Calculated properties

## ScPdZn (Cmcm), (100) surface, 4.3 Å film
PBEsol results
electronic DOS in a window of about ±0.2 eV centered on the Fermi energy: 0.779 states/eV per atom

## GeBiSb3Se7 (P3m1), neutral point defect v_Se (site 5 of 7), periodic cell with 36 atoms
r2SCAN+rVV10 results
mean outward relaxation of the nearest neighbours around the defect: -0.099 Å
maximum host-atom displacement Δr_max: 0.403 Å

## TaNb4N5 (P-6m2), neutral Nb vacancy (site 1 of 2), 40-atom cell
PBEsol results
electronic DOS in a window of about ±0.4 eV centered on the Fermi energy: 0.235 states/eV per atom

## ordered Ge0.25Si0.75 (P3m1), neutral point defect v_Ge (next to 1 Ge and 3 Si), periodic cell with 36 atoms
PBE results
remark: doubtful
net spin magnetic moment per cell: 0.317 μ_B
largest atomic spin magnetic moment: 0.024 μ_B

## (10-10) ordered Ta0.5Nb0.5C surface (P-3m1), film thickness 13.5 Å
SevenNet-0 (machine-learned potential) results
E_surf: 2.08 J/m^2

## (001) Zr2N surface (P4_2/mnm), film thickness 4.9 Å
PET-OMat-S (machine-learned potential) results
E_surf: 2.05 J/m^2

## orthorhombic tridymite (SiO2) (C2221), (110) surface, 8.8 Å film
PBE results
ionization potential (IP): 7.16 eV
expt.: SiO2 (amorphous): ionisation energy = 9.4 eV

## ordered Hf0.5Zr0.5Se0.5S1.5, free-standing 2D crystal
PET-MAD-S 1.6+D3(BJ) (machine-learned potential) results
formation energy per atom: -1.73 eV/atom

## Ge, neutral point defect Ge_i, 32-atom cell, chemical potentials of the pure elements
PET-OMat-S (machine-learned potential) results
energy of formation: 2.96 eV

## ordered CoGe0.25Si0.75 (Pm)
PBEsol results
formation energy per atom: -0.53 eV/atom

## ordered Sn0.125Si0.375Ge0.5 (I-42m)
HSE03 results
calculated bandgap: 0.86 eV

## ordered In0.5Al0.5N (P3m1), point defect C_N (site 4 of 6), 1 of 18 replaced
PBE results
a-axis lattice constant: 3.336 Å
c: 16.56 Å
doped-site bond distance d_avg, averaged over the 4 nearest neighbours: 2.146 Å
volume change per atom: 0.301 %

## TaN, (11-20) slab, thickness t ≈ 7 Å
LDA results
electronic DOS in a window of about ±0.2 eV centered on the Fermi energy: 0.546 states/eV per atom

## In3NAsSb (P3m1), Si substituting for As, 1 in 4
SevenNet-0 (machine-learned potential) results
ΔE_sub: 0.95 eV

## ordered Si0.5Sn0.125Ge0.375 (Pm-3m)
PBE results
formation energy per atom: 0.41 eV/atom

## (11-20) ordered PbS0.6Te0.4 surface (R-3m), film thickness 6.5 Å
PBEsol results
average distance from each atom to its closest neighbor: 2.851 Å
film thickness measured between the outermost atomic centers: 4.662 Å
minimum interatomic distance: 2.653 Å